Simulation summary

When an As atom (bonded to 1 Ga at 2.42 Å, 1 Al at 2.47 Å and 1 In at 2.66 Å; 5.5 Å from the defect's centre; 1.0 Å into the In0.5Ga0.5As from the interface) at a regular As-As bond with added 2 H (charge 0; 1.2 Å into the In0.5Ga0.5As from the interface) in a stack of Al2O3/As-terminated In0.5Ga0.5As(001) is calculated with r2SCAN ΔSCF on HSE06 geometries (remark: atoms' shifts narrowly missed their lab check; one small model of the interface; the alloy is an ordered stand-in; atoms move off their sites), the defect-induced shift in the As 3d binding energy of the same atom is 0.24 eV.
We ran HSE06 ΔSCF on r2SCAN geometries on Hg at the Ga position in CuAu-type InGaAs2 (In and Ga in alternate (001) planes (the real alloy is mostly random), charge -1, atom: As with 1 Ga at 2.42 Å, 2 In at 2.59 Å and 1 Hg at 2.63 Å, 2.6 Å from the defect) (remark: such values missed their lab check; one k-point can split like atoms by about 0.3 eV) and found that its ΔBE(As 3d) vs. defect-free bulk is -0.52 eV.